Calculated properties

According to r²SCAN, an O atom (bonded to 3 Ga; 2.50 Å from the defect) at an O vacancy holding one H (charge -1; as H on metal; the missing O was bonded to 4 Ga; nearest metals Ga at 1.2 Å, Ga at 1.5 Å, Ga at 3.2 Å, Ga at 3.4 Å and Ga at 3.4 Å) in amorphous Ga2O3 (remark: such values missed their lab check; a learned potential made the glass; metals trap two of the electrons, and in HSE06 such forms are almost never as stable as charge +1) has a ¹⁷O quadrupolar coupling constant C_Q of 5.81 MHz and an EFG asymmetry parameter η of 0.38.
At the r²SCAN level, an O atom (bonded to 1 In and 2 Ga; 3.15 Å from the defect) at an O vacancy (charge +2; the missing O was bonded to 1 In, 1 Ga and 1 Zn; nearest metals In at 2.2 Å, Zn at 2.2 Å, Ga at 2.8 Å, Zn at 3.1 Å and In at 3.5 Å) in a-InGaZnO₄ at a low density of 5.24 g/cm³ (remark: such values missed their lab check; a learned potential made the glass; includes a lasting rearrangement of the glass) shows a ¹⁷O quadrupolar coupling constant C_Q of 6.53 MHz and an EFG asymmetry parameter η of 0.74.
According to LAK on r2SCAN geometries, an O atom (bonded to 1 In and 3 Zn at 1.97 to 2.06 Å) in In-Zn-O in the amorphous phase (In:Zn at. ratio 1:5) (defect-free, quenched sample 1) (remark: such values missed their lab check; a learned potential made the glass; the sign means little, as η is near 1) has a ¹⁷O quadrupolar coupling constant C_Q of -2.12 MHz.
According to r²SCAN, an O atom (bonded to 2 In and 1 Ga; 2.46 Å from the defect) at interstitial H (charge -1; as H on metal; nearest metals Ga at 1.7 Å, In at 1.9 Å, Zn at 2.7 Å, In at 3.1 Å and Zn at 3.2 Å) in In-Ga-Zn oxide (amorphous, 1:1:2 metal atomic ratio) (remark: such values missed their lab check; a learned potential made the glass; usually not the lowest form at this charge) has a ¹⁷O quadrupolar coupling constant C_Q of 5.70 MHz and an EFG asymmetry parameter η of 0.39.
At the HSE06 on r2SCAN geometries level, an O atom (bonded to 1 In, 1 Ga and 2 Zn; 3.89 Å from the defect) at an O vacancy (charge +2; the missing O was bonded to 1 In, 1 Ga and 1 Zn; nearest metals Zn at 2.1 Å, Ga at 2.7 Å, In at 2.9 Å, Zn at 3.4 Å and Ga at 3.5 Å) in In-Ga-Zn oxide (amorphous, 1:2:1 metal atomic ratio) (remark: such values missed their lab check; a learned potential made the glass; includes a lasting rearrangement of the glass) shows a ¹⁷O quadrupolar coupling constant C_Q of 3.18 MHz.
At the r²SCAN level, an O atom (bonded to 4 Ga; 2.50 Å from the defect) at interstitial H (charge +1; as a hydroxyl; nearest metals Ga at 2.4 Å, Ga at 2.6 Å, In at 2.6 Å, Ga at 2.8 Å and Ga at 2.9 Å) in In-Ga-Zn oxide (amorphous, 1:4:1 metal atomic ratio) (remark: such values missed their lab check; a learned potential made the glass; includes a lasting rearrangement of the glass; the sign means little, as η is near 1) shows a ¹⁷O quadrupolar coupling constant C_Q of -3.42 MHz and an EFG asymmetry parameter η of 0.99.
At the r²SCAN level, an O atom (bonded to 1 In, 1 Ga and 1 Zn; 2.86 Å from the defect) at an O vacancy holding one H (charge -1; as H on metal; the missing O was bonded to 3 In; nearest metals In at 1.8 Å, In at 2.0 Å, In at 2.5 Å, Zn at 2.6 Å and In at 3.6 Å) in In-Ga-Zn oxide (amorphous, 3:1:1 metal atomic ratio) (remark: such values missed their lab check; a learned potential made the glass; metals trap two of the electrons, and in HSE06 such forms are almost never as stable as charge +1) shows a ¹⁷O quadrupolar coupling constant C_Q of 4.89 MHz and an EFG asymmetry parameter η of 0.30.
According to HSE06 on r2SCAN geometries, an O atom (bonded to 1 In and 2 Ga at 1.84 to 2.18 Å) (the higher in coupling of 2 such) in In-Ga-Zn oxide (amorphous, 2:3:1 metal atomic ratio) (defect-free, quenched sample 2) (remark: such values missed their lab check; a learned potential made the glass) has a ¹⁷O quadrupolar coupling constant C_Q of 5.45 MHz.